TaNbCN in R3m, no. 160, (11-20) slab, 4.7 Å film by DFT-PBEsol => surface energy σ 3.13 J m-2